Ga4GeSb2Te in I-42m, tetragonal (donors: 5, acceptors: 5, bias: 0.3) was studied in HSE06 with spin-orbit coupling, where its computed excess of its least direct gap over that gap equals 0.00 eV and its density-of-states mass of the n side's electrons equals 0.23 mₑ.
Within r²SCAN+rVV10, ordered In0.75Al0.25As in P-43m, cubic is found to have a lattice thermal conductivity in its best direction at 300 K by the Boltzmann equation in r2SCAN of 17.35 W/(m K).